DFT results

Q: What does a mean-field microkinetic model on rev-vdW-DF2 (worse than guessing on published processes) give for thermal ALD of Al3Sc on Al/Sc-terminated Al3Sc(111) from ScCp3, then AlI3, then H2 (doses: 10 Pa for 2 s then 100 Pa for 10 s then 100 Pa for 10 s, with 5 s purges) (remark: this model missed its lab check; the precursor already loosens a ligand as it lands; the model has no sink for the precursor's carbon, so any that stays limits growth; no growth of Al3Sc, with solid C favoured; that may be false, as this functional puts deposition too far uphill)?
A: The net Al growth per cycle (200 °C) is 0.00 atoms/nm² and the net Sc growth per cycle (200 °C) is 0.00 atoms/nm².

Q: What does RPBE//rev-vdW-DF2 give for rhombohedral Ni₃C (remark: not checked against measurements)?
A: The harmonic free energy of formation at 200 °C is 0.041 eV/atom, the harmonic free energy of formation at 300 °C is 0.038 eV/atom and the harmonic free energy of formation at 400 °C is 0.035 eV/atom.

Q: What does HSE06 give for a N-on-Si antisite defect in β-Si₃N₄ (P6₃/m) (charge 0, spin 1/2, about C1 symmetry, nucleus: Si with 4 N at 1.72 to 1.79 Å, 2.76 Å from the atom with the most spin) (remark: the isotropic part lacks core polarization)?
A: The principal ²⁹Si hyperfine value (smallest in size) is -2.54 MHz, the principal ²⁹Si hyperfine value (middle in size) is -3.25 MHz and the principal ²⁹Si hyperfine value (largest in size) is -7.41 MHz.

Task: estimate the rev-vdW-DF2 result for the reaction N2* → 2 N* on Si-terminated CoSi2(111) precovered with 16.1 Si per nm² (1.12 nm² cell) (remark: this method missed its lab check on clean surfaces' barriers; the surface itself rearranges; the products may have a lower form, or attract).
Answer: reverse activation barrier from the separately adsorbed products 1.23 eV

Task: estimate the r2SCAN+rVV10 result for a (001)-cut slab of alpha-PbO₂-type GeO₂ (Pbcn) with 4 cationic layers and vacuum on both sides (indexed on a 4.3 × 5.3 × 4.8 Å cell, bare) (remark: not checked against measurements; it may have no barrier to the lower form; only metastable).
Answer: spacing between cation layers 1 and 2 (counted from the surface, mean of both faces) 2.315 Å and spacing between cation layers 2 and 3 (counted from the surface, mean of both faces) 2.433 Å

Task: estimate the LAK on r2SCAN geometries result for an In atom (bonded to 6 O and 1 H; to 6 O without the defect; 1.94 Å from the defect) at interstitial H (charge -1; as H on metal; nearest metals Ga at 1.7 Å, In at 1.9 Å, In at 3.0 Å, Ga at 3.0 Å and In at 3.2 Å) in amorphous InGaZnO_x (In/Ga/Zn molar ratio 2/1/2) (remark: such values missed their lab check, which had only other elements; a learned potential made the glass; usually not the lowest form at this charge).
Answer: quadrupole coupling C_Q of ¹¹⁵In 139 MHz

Q: What does RPBE//rev-vdW-DF2 give for the reaction CH2OH* → CH2* + OH* on Al/Rh-terminated RhAl(110)?
A: The activation barrier from the adsorbed reactant is 0.57 eV.

Task: estimate the harmonic transition-state theory on r2SCAN+rVV10//rev-vdW-DF2 result for SiH₃N(CH₃)₂(ads) → N(CH₃)₂(ads) + SiH₃(ads) on Si-terminated t-MoSi₂(112) (remark: the same calculation in rev-vdW-DF2 missed its lab check on barriers).
Answer: log10 of the forward rate constant in s⁻¹ (200 °C) 7.5, log10 of the forward rate constant in s⁻¹ (300 °C) 8.3, log10 of the forward rate constant in s⁻¹ (400 °C) 8.9, log10 of the backward rate constant in s⁻¹ (300 °C, per site at unit coverages) 1.2 and log10 of the reaction probability per collision from the gas (300 °C) 0.0

Q: What does PBE0-D4//rev-vdW-DF2 give for the sublimation 1/2 Mg2(dmamp)2(acac)2(s) → MgC11H21NO3(g) (molecular crystal, space group P-1, 1 formula unit per primitive cell) (remark: the same calculation in rev-vdW-DF2 missed its lab check on differences between like compounds)?
A: The static sublimation energy (no vibrations) is 182.1 kJ/mol and the sublimation enthalpy at 298 K is 176.4 kJ/mol.

Q: What does a collision-limit estimate on ωB97M(2)//PBE0-D3(BJ) give for the gas-phase reaction SiMe3(NH2) → SiMe2(NH2) + Me (remark: not checked against measurements)?
A: The log10 of an upper bound on the high-pressure rate constant in s⁻¹ (200 °C) is -24.4, the log10 of an upper bound on the high-pressure rate constant in s⁻¹ (300 °C) is -17.0 and the log10 of an upper bound on the high-pressure rate constant in s⁻¹ (400 °C) is -11.7.

Q: What does r2SCAN+rVV10 give for the reaction [C2H5O]* + Hf(NMe2)4 → NMe2* + [C2H5O]Hf(NMe2)3 (Hf(NMe2)4 = tetrakis(dimethylamido)hafnium) at a full inhibitor layer of ethanol (bound by EtOH → C2H5O* + ½ H2; 6.7 per nm²) on bare tungsten(110) (1.48 nm² cell) (remark: not checked against measurements; an inhibitor lifts off the surface, over an unknown barrier; an unconfirmed saddle)?
A: The transition-state energy (relative to the separated reactants) is 1.70 eV and the activation barrier (from the adsorbed state) is 2.44 eV.

Task: estimate the optB88-vdW//rev-vdW-DF2 result for *MoO₂Br → *MoO₂ + *Br over Mo(110) (remark: the same calculation in rev-vdW-DF2 missed its lab check; an earlier saddle may be higher).
Answer: activation barrier from the adsorbed reactant 0.27 eV

Task: estimate the r2SCAN ΔSCF result for a Zn atom (neighbours O at 1.92, 1.93 and 2.05 Å; H at 1.64 Å; nearest metal In at 3.03 Å; 1.64 Å from the defect) at interstitial H (charge -1; as H on metal; nearest metals Zn at 1.6 Å, In at 1.9 Å, In at 3.0 Å, Zn at 3.3 Å and Zn at 3.3 Å) in amorphous InGaZnO_x (In/Ga/Zn molar ratio 2/2/1) (remark: not checked against measurements; a learned potential made the glass; usually not the lowest form at this charge; includes a lasting rearrangement of the glass; without the cell's charged background, about 0.2 eV higher per unit of positive charge).
Answer: core-level Zn 2p binding-energy shift (relative to its element's mean in the defect-free film) -0.14 eV

Task: estimate the r2SCAN+rVV10 result for the reaction PH3(g) → PH2* + H* (dissociative adsorption; PH2 goes to the Ga atom and H to the P atom) at two bonded surface atoms (bare Ga and bare P) on clean In₀.₅Ga₀.₅P (110) (1.36 nm² cell) (remark: not checked against measurements; one random arrangement of the alloy).
Answer: adsorption energy before reaction (negative if bound) -0.80 eV and reaction energy (from the separated reactants to the product) -0.80 eV

Task: estimate the LAK ΔSCF on r2SCAN geometries result for an In atom (with a share of the trapped electrons; neighbours O at 2.17, 2.19, 2.20 and 2.39 Å; nearest metal In at 2.97 Å; 1.95 Å from the defect) at an O vacancy holding one H (charge -1; as H on metal; the missing O was bonded to 3 In and 1 Zn; nearest metals In at 1.7 Å, In at 2.0 Å, In at 2.3 Å, In at 3.5 Å and In at 3.9 Å) in amorphous In-Ga-Zn oxide (In:Ga:Zn = 10:1:1) (remark: not checked against measurements; a learned potential made the glass; it may ionize in a larger cell; metals trap two of the electrons, and in HSE06 such forms are almost never as stable as charge +1; without the cell's charged background, about 0.2 eV higher per unit of positive charge).
Answer: core-level In 3d binding-energy shift (relative to its element's mean in the defect-free film) -0.71 eV

Task: estimate the PBEsol ΔSCF on r2SCAN+rVV10 geometries result for a C atom (bonded to F and 2 C, and to Si of the surface; one of 2 alike) of intact adsorbed hexafluorobutadiene on bare Si(100) slab with p(2×2) dimer buckling (coverage 0.85 per nm²) (remark: not checked against measurements).
Answer: core-level C 1s binding-energy shift (relative to C bonded to 2 C and F in gaseous C4F6) -2.90 eV

Q: What does B2GP-PLYP-D3(BJ)//ωB97X-D3(BJ) give for the gas-phase dissociation nacnac → CH3NC(CH3)CHC(CH3)N + CH3 (parent molecule: the neutral radical of the N,N'-dimethyl-2,4-pentanediiminato ligand) (remark: not checked against measurements; spin-contaminated)?
A: The bond dissociation energy at 0 K is 2.94 eV.

Task: estimate the HSE06 result for HfB₁₂ (Fm-3m) (r2SCAN structure).
Answer: product ρλ of resistivity and mean free path (constant mean free path) 13.0 ×10⁻¹⁶ Ω m²

Q: What does LAK on r2SCAN geometries give for an In atom (bonded to 6 O at 2.11 to 2.53 Å) in amorphous In-Ga oxide (In:Ga = 3:1) (defect-free, quenched sample 4) (remark: such values missed their lab check, which had only other elements; a learned potential made the glass)?
A: The quadrupole coupling C_Q of ¹¹⁵In is 245 MHz.

Q: What does scalar-relativistic r2SCAN give for the Zr + Nb system (two neutral atoms in free space) (lowest electronic state found, positive if the Nb end is positive)?
A: The dipole moment (0.7 Å apart) is 0.00 D, the dipole moment (0.8 Å apart) is -0.11 D, the dipole moment (0.9 Å apart) is -0.06 D, the dipole moment (1 Å apart) is 0.01 D, the dipole moment (1.1 Å apart) is 0.06 D and the dipole moment (1.2 Å apart) is 0.08 D.

Q: What does LDA give for polar orthorhombic (Pca21) ZrO2 with Al on 6.25% of the cation sites and compensating vacancies on 1.56% of the O sites ((111) film at -1% biaxial strain, one quasi-random Zr30Al2O63 cell) (remark: not checked against measurements)?
A: The mean static permittivity (at fixed strain) is 39.2, the static permittivity normal to the film (at fixed strain) is 39.0, the mean optical permittivity is 5.37, the static permittivity along the long axis a (at fixed strain) is 20.9, the static permittivity along b (at fixed strain) is 28.1 and the static permittivity along the polar axis c (at fixed strain) is 68.8.

Q: What does r2SCAN with a full core hole give for an O atom (neighbours Zn at 1.94 Å (which has 5 O), In at 2.04 Å (6 O), In at 2.18 Å (4 O); 3.98 Å from the defect) at an O vacancy (charge 0; the missing O was bonded to 2 In, 1 Ga and 1 Zn; nearest metals Ga at 1.6 Å, In at 1.8 Å, Zn at 2.3 Å, In at 2.7 Å and In at 3.5 Å) in amorphous InGaZnO_x (In/Ga/Zn molar ratio 5/1/6) (1 eV broadening, energy scale calibrated to ZnO's measured peak) (remark: such values missed their lab check; a learned potential made the glass)?
A: The onset of the O K-edge absorption (where the cross-section reaches 0.25 Mb) is 531.04 eV, the centroid of the O K-edge absorption (over 528 to 548 eV) is 538.40 eV, the peak energy of the O K-edge absorption (1st of 4 peaks) is 532.7 eV, the peak energy of the O K-edge absorption (2nd of 4 peaks) is 534.2 eV, the peak energy of the O K-edge absorption (3rd of 4 peaks) is 541.0 eV and the peak energy of the O K-edge absorption (4th of 4 peaks) is 544.0 eV.

Task: estimate the r2SCAN result for Cl at the Mo(110)/TiN(111) coincidence interface with Ti-terminated TiN (one solute atom per 0.98 nm², matched at 14:13 surface cells, rotated by 0.8°, TiN strained by 0.2% and -2.7%) (remark: this method missed its lab check; an idealized interface, with no sites tried inside the TiN).
Answer: Rice-Wang change in the work of separation per solute atom (negative if embrittling) (solute on the Mo fracture surface) -4.68 eV and change in the work of separation per area (solute on the Mo fracture surface) -0.76 J/m²

Task: estimate the r2SCAN+rVV10//rev-vdW-DF2 result for CH₂NHC* ⟶ CH₂NC* + H* at the Ni-terminated (100) facet of δ-phase Ni₂Si (lattice constants b < a < c) (remark: the same calculation in rev-vdW-DF2 missed its lab check).
Answer: activation barrier from the adsorbed reactant 1.10 eV